With r2SCAN+rVV10 with HSE06 band edges, we obtain for F-43m InAs(110) on F-43m AlSb(110) (remark: this method missed its lab check) a conduction offset (film less substrate) of -1.42 eV. When the interface of AlSb with InAs is measured, the conduction band offset is 1.35 eV (AlSb's edge is the higher, 300 K). Calculations on F-43m InP(110) on F-43m ZnTe(110) with r2SCAN+rVV10 (remark: this method missed its lab check) yield a conduction offset (film less substrate) of -0.97 eV.